Q: What does HSE06 on r2SCAN geometries give for an O atom (bonded to 2 Ga and 1 Zn; 2.63 Å from the defect) at an O vacancy holding one H (charge -1; as H on metal; the missing O was bonded to 2 Ga and 2 Zn; nearest metals Ga at 1.8 Å, Ga at 2.2 Å, Zn at 2.4 Å, Zn at 2.6 Å and Zn at 2.9 Å) in amorphous In-Ga-Zn oxide (In:Ga:Zn = 1:3:6) (remark: such values missed their lab check; a learned potential made the glass; metals trap two of the electrons, and in HSE06 such forms are almost never as stable as charge +1)?
A: The ¹⁷O quadrupolar coupling constant C_Q is 4.59 MHz.

Q: What does DFT-r2SCAN give for Rh self-diffusion along the Σ5 (001) twist grain boundary in fcc Rh (remark: this method missed its lab check; may depend on the cell's width)?
A: The rhodium self-interstitial migration barrier, [310] direction is 0.44 eV and the rhodium self-interstitial migration barrier, [-130] direction is 0.44 eV.

Q: What does r2SCAN-D4//ωB97X-D3(BJ) give for the polar dissociation of an isolated MnH2 molecule to MnH⁺ and H⁻ by electron impact (remark: not checked against measurements)?
A: The thermochemical threshold at 0 K is 9.32 eV.

Q: What does rev-vdW-DF2 give for the dissociation step *CoH(PF2)(PF3) → *CoH(PF3) + *PF2 on the (110) facet of CoAl terminated by both Al and Co (remark: this method puts whole depositions too far uphill; a ligand is bound by another atom than usual; the program warned about an electronic state)?
A: The ΔE of reaction with adsorbates at infinite separation is 0.13 eV.